| Crystal | System | Method | Remark | Result |
|---|---|---|---|---|
| amorphous InGaZnO4 with an amorphous Al2O3 overlayer | O vacancy with 2 N in place of 2 O beside it (charge +2; 0.8 Å into the amorphous InGaZnO4 from the interface; nearest its centre are N at 1.4 Å, In at 1.6 Å and O at 1.8 Å) in a stack | PBEsol on HSE06 geometries | atoms' shifts narrowly missed their lab check; one small model of the interface; includes a wider rearrangement of the stack | Ga 2p ΔBE due to the defect (initial state, single atom, r = 3.6 Å from the defect centre) -0.03 eV; change in O 1s binding energy on introducing the defect (initial-state model, single atom, lower in value of 2 kinds of site 3.9 Å from the defect centre) 0.82 eV; defect-induced chemical shift of the oxygen 1s binding energy (initial state, one atom, higher-valued of 2 environments at 3.9 Å from the defect centre) 1.52 eV; Al 2p ΔBE due to the defect (initial state, single atom, r = 4.0 Å from the defect centre) 1.26 eV; change in O 1s binding energy on introducing the defect (initial-state model, single atom, lower in value of 2 kinds of site 4.0 Å from the defect centre) 0.17 eV; defect-induced chemical shift of the oxygen 1s binding energy (initial state, one atom, higher-valued of 2 environments at 4.0 Å from the defect centre) 0.59 eV |
| commensurately strained Al0.25Ga0.75N on (0001) GaN | N vacancy (charge -1; 4.2 Å into the GaN from the interface at the Ga face (0001) of GaN; nearest its centre are Ga at 1.8 Å, Ga at 1.8 Å and Ga at 1.8 Å) in a stack | PBEsol on HSE06 geometries | atoms' shifts narrowly missed their lab check; one small model of the interface; the alloy is an ordered stand-in | average initial-state Ga 2p BE shift due to the defect for the 2 atoms in the lower-valued of 2 groups 1.8 Å from its center -0.30 eV; defect-induced chemical shift of the gallium 2p binding energy (initial state, one atom, higher-valued of 2 environments at 1.8 Å from the defect centre) -0.26 eV; Ga 2p ΔBE due to the defect (initial state, single atom, r = 1.9 Å from the defect centre) -0.30 eV; defect-induced ΔE_B(N 1s) (initial state, averaged over 3 atoms 3.0 Å from the defect center) -0.20 eV; defect-induced ΔE_B(N 1s) (initial state, averaged over 2 atoms 3.1 Å from the defect center) -0.26 eV; Ga 2p ΔBE due to the defect (initial state, single atom, r = 3.2 Å from the defect centre) -0.38 eV |